DFT results

With r²SCAN, we obtain for monoclinic MgAgAl$_{3}$ (P2$_{1}$/m) a mean Bader atomic volume of magnesium of 6.9 Å³, a mean Bader atomic volume of silver of 29.7 Å³ and a mean Bader atomic volume of aluminum of 17.7 Å³.
Calculations on Ag2GeTeO6 (P-31c) with r²SCAN yield a mean Bader atomic volume of silver of 18.0 Å³, a mean Bader atomic volume of germanium of 6.1 Å³, a mean Bader atomic volume of tellurium of 8.9 Å³ and a mean Bader atomic volume of oxygen of 12.9 Å³.
Calculations on monoclinic Zr$_{2}$TiNiPd$_{3}$As$_{4}$ (Pm) with r²SCAN yield a mean Bader atomic volume of zirconium of 13.8 Å³, a mean Bader atomic volume of titanium of 10.9 Å³, a mean Bader atomic volume of nickel of 13.2 Å³, a mean Bader atomic volume of palladium of 18.1 Å³ and a mean Bader atomic volume of arsenic of 21.0 Å³.
With r²SCAN, we obtain for Ca2Ag3Ge (Fmmm) a mean Bader atomic volume of calcium of 14.5 Å³, a mean Bader atomic volume of silver of 26.8 Å³ and a mean Bader atomic volume of germanium of 28.0 Å³.
With r2SCAN+rVV10, we obtain for cubic Fr$_{2}$LiEuAt$_{6}$ (Fm-3m) a mean Bader atomic volume of francium of 48.6 Å³, a mean Bader atomic volume of lithium of 4.1 Å³, a mean Bader atomic volume of europium of 20.3 Å³ and a mean Bader atomic volume of astatine of 57.7 Å³.
Calculations on monoclinic Ba$_{2}$CaAs$_{2}$ (P2$_{1}$/c) with r2SCAN+rVV10 yield a mean Bader atomic volume of barium of 31.8 Å³, a mean Bader atomic volume of calcium of 15.2 Å³ and a mean Bader atomic volume of arsenic of 48.5 Å³.
Calculations on monoclinic Pd$_{3}$ZnSb (P2$_{1}$/m) with r²SCAN yield a mean Bader atomic volume of palladium of 16.8 Å³, a mean Bader atomic volume of zinc of 11.6 Å³ and a mean Bader atomic volume of antimony of 17.9 Å³.
With r2SCAN+rVV10, we obtain for monoclinic C$_{20}$H$_{13}$NO$_{2}$ (P2$_{1}$) a mean Bader atomic volume of carbon of 10.0 Å³, a mean Bader atomic volume of hydrogen of 6.5 Å³, a mean Bader atomic volume of oxygen of 16.5 Å³ and a mean Bader atomic volume of nitrogen of 22.1 Å³.
With r²SCAN, we obtain for tetragonal Mg$_{2}$Pd$_{5}$As$_{2}$ (P4/mmm) a mean Bader atomic volume of magnesium of 6.5 Å³, a mean Bader atomic volume of palladium of 19.9 Å³ and a mean Bader atomic volume of arsenic of 18.7 Å³.
With r²SCAN, we obtain for orthorhombic Eu$_{3}$RuO$_{7}$ (Cmcm) a mean Bader atomic volume of europium of 14.9 Å³, a mean Bader atomic volume of ruthenium of 9.8 Å³ and a mean Bader atomic volume of oxygen of 13.0 Å³.
With r²SCAN, we obtain for cubic CaLaRh$_{2}$ (Fm-3m) a mean Bader atomic volume of calcium of 12.7 Å³, a mean Bader atomic volume of lanthanum of 20.6 Å³ and a mean Bader atomic volume of rhodium of 25.7 Å³.
With r²SCAN, we obtain for orthorhombic La$_{5}$Sn$_{2}$Ge (Pbam) a mean Bader atomic volume of lanthanum of 28.0 Å³, a mean Bader atomic volume of tin of 45.0 Å³ and a mean Bader atomic volume of germanium of 38.3 Å³.
With r2SCAN+U, we obtain for tetragonal HoCrO$_{4}$ (I4$_{1}$/a) a mean Bader atomic volume of holmium of 12.4 Å³, a mean Bader atomic volume of chromium of 7.1 Å³ and a mean Bader atomic volume of oxygen of 12.4 Å³.
Calculations on rhombohedral Mg$_{9}$Sn$_{5}$ (R-3) with r²SCAN yield a mean Bader atomic volume of magnesium of 8.2 Å³ and a mean Bader atomic volume of tin of 52.5 Å³.
With r²SCAN, we obtain for NbVIr6 (P-6m2) a mean Bader atomic volume of niobium of 10.8 Å³, a mean Bader atomic volume of vanadium of 8.7 Å³ and a mean Bader atomic volume of iridium of 15.9 Å³.
With r2SCAN+rVV10, we obtain for trigonal Ta$_{3}$Te$_{4}$S$_{2}$ (P3m1) a mean Bader atomic volume of tantalum of 15.0 Å³, a mean Bader atomic volume of tellurium of 32.1 Å³ and a mean Bader atomic volume of sulfur of 27.2 Å³.
Calculations on rhombohedral K$_{6}$Be$_{4}$O(CO$_{3}$)$_{6}$ (R-3) with r²SCAN yield a mean Bader atomic volume of potassium of 20.4 Å³, a mean Bader atomic volume of beryllium of 1.4 Å³, a mean Bader atomic volume of carbon of 3.4 Å³ and a mean Bader atomic volume of oxygen of 16.8 Å³.
Calculations on rhombohedral Pb$_{2}$ZnCoO$_{6}$ (R3) with r2SCAN+U yield a mean Bader atomic volume of lead of 14.4 Å³, a mean Bader atomic volume of zinc of 9.2 Å³, a mean Bader atomic volume of cobalt of 9.3 Å³ and a mean Bader atomic volume of oxygen of 12.5 Å³.
With r2SCAN+rVV10, we obtain for Cl3 Cs2 F1 Pt1 (#38) a mean Bader atomic volume of cesium of 35.7 Å³, a mean Bader atomic volume of platinum of 25.0 Å³, a mean Bader atomic volume of chlorine of 30.7 Å³ and a mean Bader atomic volume of fluorine of 15.3 Å³.
With r²SCAN, we obtain for tetragonal LaFeRhP$_{2}$ (I-4m2) a mean Bader atomic volume of lanthanum of 21.4 Å³, a mean Bader atomic volume of iron of 11.4 Å³, a mean Bader atomic volume of rhodium of 16.7 Å³ and a mean Bader atomic volume of phosphorus of 18.6 Å³.
Calculations on tetragonal La$_{6}$Co$_{13}$Sb (I4/mcm) with r²SCAN yield a mean Bader atomic volume of lanthanum of 26.2 Å³, a mean Bader atomic volume of cobalt of 13.9 Å³ and a mean Bader atomic volume of antimony of 41.2 Å³.
Calculations on tetragonal RbTlGeI$_{4}$ (I4mm) with r2SCAN+rVV10 yield a mean Bader atomic volume of rubidium of 31.3 Å³, a mean Bader atomic volume of thallium of 36.8 Å³, a mean Bader atomic volume of germanium of 18.1 Å³ and a mean Bader atomic volume of iodine of 50.2 Å³.
Calculations on tetragonal La$_{3}$Y$_{2}$Mg (P4/mmm) with r²SCAN yield a mean Bader atomic volume of lanthanum of 35.8 Å³, a mean Bader atomic volume of yttrium of 35.8 Å³ and a mean Bader atomic volume of magnesium of 29.1 Å³.
Calculations on Mg3MnAu12 (P4/mmm) with r²SCAN yield a mean Bader atomic volume of magnesium of 5.6 Å³, a mean Bader atomic volume of manganese of 11.2 Å³ and a mean Bader atomic volume of gold of 20.6 Å³.